Pt2Ni2Ti [P2/c, #13], 2/2 SL by DFT-PBEsol => formation energy -0.2 eV atom⁻¹
BiCdSrH [P4/nmm, #129] by r2SCAN+D4 => formation energy -0.6 eV atom⁻¹
TaSi [Pnma, #62] by DFT-HSE06 (remark: doubtful: it includes the strain energy of another functional's geometry) => formation energy -0.5 eV atom⁻¹
AlCuCoRu [P4mm, #99] by DFT-HSE06 (remark: doubtful) => formation energy -0.2 eV atom⁻¹
NiPt2Zr3 [P21/m, #11] by r2SCAN-L (remark: doubtful: it includes the strain energy of another functional's geometry) => formation energy -0.9 eV atom⁻¹
IrAgCo6Ta2Nb2 [R3m, #160], 1/1 SL by DFT-PBEsol => formation energy -0.1 eV atom⁻¹
Zn4CuCaBaGe3 [P-4m2, #115], 2/2 SL by DFT-r2SCAN => formation energy -0.3 eV atom⁻¹
Al4NiPt2Co [Pmmm, #47] by DFT-r2SCAN (remark: doubtful: it includes the strain energy of another functional's geometry) => formation energy -0.8 eV atom⁻¹
CuRbC2 [P42/mmc, #131] by DFT-HSE06 => formation energy 0.2 eV atom⁻¹
AlNiRuCo [P4/mmm, #123], 2/2 SL by TM (remark: doubtful: it includes the strain energy of another functional's geometry) => formation energy -0.2 eV atom⁻¹
BiLu2O2 [I4/mmm, #139] by DFT-PBEsol => formation energy -2.7 eV atom⁻¹
AlZn2La4 [R-3m, #166] by DFT-PBEsol => formation energy -0.2 eV atom⁻¹
MoSi2-type AlAu2 [I4/mmm, #139] by PET-OMAD-S (machine-learned potential) => formation energy -0.3 eV atom⁻¹; vs measured: AlAu2 (γ): formation enthalpy -0.3617 eV/atom
MgMoZrC [P63mc, #186] by PET-OMat-S (machine-learned potential) => formation energy -0.2 eV atom⁻¹
Ru4HgCdP2 [Amm2, #38], 1/1 SL by DFT-PBEsol => formation energy -0.2 eV atom⁻¹
PtPdNi2Si2 [P4mm, #99], 1/1 SL by DFT-HSE06 => formation energy -0.8 eV atom⁻¹
GaIr2W [P4/mmm, #123] by DFT-PBEsol => formation energy -0.4 eV atom⁻¹
delafossite CoCuO2 [R-3m, #166] by DFT-HSE06 (remark: doubtful: it includes the strain energy of another functional's geometry) => formation energy -1.1 eV atom⁻¹
Sn2Pb2SSeTe2 [R-3m], 4 + 4 superlattice by PET-MAD-S 1.6 (machine-learned potential) => formation energy -0.5 eV atom⁻¹
TaTi [Pmmn, #59] by MACE-MPA-0 (machine-learned potential) => formation energy 0.1 eV atom⁻¹
InAu6Ag [P-6m2, #187] by DFT-PBEsol => formation energy -0.1 eV atom⁻¹
InScN2 [Cmmm, #65], 1/1 SL by PET-OMat-S (machine-learned potential) => formation energy -0.8 eV atom⁻¹
HgAu2Li2Hf [Cm, #8] by r2SCAN+SOC (remark: doubtful: it includes the strain energy of another functional's geometry) => formation energy -0.4 eV atom⁻¹
TiZrSe2H2Br2 [R3m, #160], 2/2 SL by r2SCAN+D3(BJ) => formation energy -1.2 eV atom⁻¹
Al3CuSc2 [P3m1, #156] by DFT (LDA) (remark: doubtful: it includes the strain energy of another functional's geometry) => formation energy -0.4 eV atom⁻¹
Cu6SiGe [Pmm2, #25], 1/1 SL by PET-MAD-S 1.6 (machine-learned potential) => formation energy 0.0 eV atom⁻¹
CeIrSi [I41md] by r2SCAN+rVV10 (remark: doubtful: it includes the strain energy of another functional's geometry) => formation energy -1.0 eV atom⁻¹
GdCsSe2 [R-3m, #166] by MACE-MPA-0+D3(BJ) (machine-learned potential) => formation energy -1.8 eV atom⁻¹
PbSn2GaIr4 [P-6m2, #187], 1/1 SL by DFT-HSE06 (remark: doubtful: it includes the strain energy of another functional's geometry) => formation energy -0.2 eV atom⁻¹
AlMgZn2Y4 [P4/mmm, #123], 2/2 SL by DFT-PBEsol => formation energy -0.3 eV atom⁻¹
Rh3RuZr2Hf2 [Cm, #8], 2/2 SL by DFT (LDA) (remark: doubtful: it includes the strain energy of another functional's geometry) => formation energy -0.8 eV atom⁻¹
Zr8TeSe2S [P2/m, #10], 2/2 SL by DFT-PBEsol => formation energy -0.9 eV atom⁻¹